First-principles data

polar o-ZrO$_2$ co-doped with cation-site La (12.5%) and anion-site F (6.25%), stress-free, one quasi-random Zr28La4O60F4 cell, single domain, axis 1 the long one and 3 along the polarization as counted from fluorite
functional: r²SCAN+rVV10
clamped-ion piezoelectric constant e33: 0.54 C/m2
ionic contribution to the piezoelectric coefficient e33: -1.92 C/m2
clamped-ion elastic stiffness constant c33: 394 GPa

wz-Al$_{0.75}$Sc$_{0.25}$N:Mg,Ti with 8.33% Mg and 8.33% Ti as percentages of all cation sites, stress-free, one quasi-random Al28Sc12Ti4Mg4N48 cell, single domain
functional: DFT-PBEsol
remark: not checked against measurements
elastic constant C$_{11}$: 287 GPa
elastic constant C$_{12}$: 146 GPa
elastic constant C$_{13}$: 131 GPa
elastic constant C$_{33}$: 172 GPa
elastic constant C$_{44}$: 95 GPa

Si-doped polar orthorhombic HfO$_2$ (Pca2₁) with Si on 6.25% of cation sites, stress-free, one quasi-random Hf30Si2O64 cell, uniform polarization reversal with the polar and spacer layers swapping roles
functional: HSE06 on r²SCAN+rVV10 geometries
calculated bandgap (at the transition state): 6.46 eV

amorphous InGaZnO4 of low density (5.24 g/cm³), Ga atom (bonded to 4 O; 3.35 Å from the defect) at an O vacancy holding two H (charge 0; as two H on metals; the missing O was bonded to 2 In and 2 Zn; nearest metals Zn at 2.1 Å, In at 2.2 Å, Zn at 2.6 Å, In at 3.2 Å and Ga at 3.4 Å)
functional: LAK on r²SCAN geometries
remark: such values missed their lab check; a learned potential made the glass; includes a lasting rearrangement of the glass
⁷¹Ga QCC (C_Q): -14.8 MHz

Al(CH$_3$)F* on Mo(321)
functional: RPBE//rev-vdW-DF2
remark: the same calculation in rev-vdW-DF2 missed its lab check
formation energy relative to Al(s), CH$_4$(g), HF(g) and H$_2$(g): -2.06 eV

wz-GaN:Zn,Zr with 25% Zn and 25% Zr as percentages of all cation sites, stress-free, one quasi-random Ga24Zn12Zr12N48 cell
functional: DFT (LDA)
remark: not checked against measurements
square of the thickness-mode electromechanical coupling factor k$_t$: 18.8 %

3R-indium monoselenide, carbon in an interstitial position (C$_{\mathrm{i}}$), in the growth that favours it most, with chemical potentials relative to the elements of 0 eV for C
functional: r²SCAN+rVV10 with HSE06 band edges
remark: a lower state may be missing; not checked against measurements
E$_{form}$ at the VBM (q = +1): 4.64 eV
E$_{form}$ at the VBM (q = 0): 4.72 eV
ΔH$_f$ (E$_F$ = E$_{VBM}$ + E$_g$/2): 4.72 eV

perovskite-phase CaTiO$_3$ with 1 gallium substituted for titanium and 1 hydrogen interstitial for every 8 formula units, lowest arrangement found, stress-free, space group P1, pseudocubic axes a ≤ b ≤ c
functional: PBEsol on r²SCAN+rVV10 geometries
remark: not checked against measurements
average Born effective charge of H along the a axis: 0.87 e
average Born effective charge of H along the b axis: 0.35 e
mean Z*$_{cc}$(H): 0.80 e

Ir (iridium) (Fm-3m), substrate-free layer, 1.09 nm thick, parallel to the (110) plane, 8 atomic layers, with 9.5 F atoms/nm² adsorbed in an ordered layer on the top face, 300 K, current along [001]
functional: DFT-r2SCAN
remark: not checked against measurements; magnetic here, unlike the bulk, perhaps spuriously; functionals differ widely on its moments; for the clean film: a lower magnetic state may have been missed
ballistic conductance relative to the clean film along the same crystal direction: 0.657

bare TiN(100), etch step *NH + HBr(g) → Br (on 1 Ti) + *NH-H (HBr splitting its H-Br bond; once the site has reacted with 1 HBr), 1.16 nm² cell
functional: rev-vdW-DF2//r²SCAN+rVV10
remark: not checked against measurements
activation barrier relative to the adsorbed state: 0.56 eV
energy of the transition state relative to the isolated reactants: -0.09 eV
transition-state energy relative to the final state, E$_{TS}$ − E$_{FS}$: 0.46 eV

m-zirconia, oxygen self-interstitial (O$_{\mathrm{i}}$), charge +1, spin 1/2, about C1 symmetry, nucleus: Zr with 8 O at 2.05 to 2.79 Å, 2.79 Å from the atom with the most spin
functional: DD-PBE0 on HSE06 geometries
remark: this charge is never the stable one
quadrupolar coupling constant of ⁹¹Zr: -35.6 MHz
spin density integrated over the atom's Voronoi cell: -0.004 electrons

CBrI$_2$ + F⁻ channel of DEA to gaseous CFBrI$_2$
functional: PBE0-D3(BJ)//ωB97X-D3(BJ)
remark: not checked against measurements
E$_{th}$ (thermochemical, 0 K): 0.93 eV